| crystal | symmetry | system | method | result |
|---|---|---|---|---|
| nickel monoboride | Cmcm | pressurized to 6 GPa | DFT (LDA) | density of states within about 0.2 eV of the Fermi level 0.266 states/eV per atom; mean Fermi velocity 4.993 10⁵ m/s |
| iridium disulfide | P4<sub>2</sub>/mnm | - | DFT-PBE | density of states within about 0.2 eV of the Fermi level 0.942 states/eV per atom |
| NbW<sub>2</sub> | P-3m1 | - | DFT-PBE | density of states within about 0.2 eV of the Fermi level 0.447 states/eV per atom; mean Fermi velocity 7.785 10⁵ m/s |
| InGaPSb | P4mm | - | DFT (r2SCAN) | density of states within about 0.2 eV of the Fermi level 0.326 states/eV per atom; mean Fermi velocity 8.828 10⁵ m/s |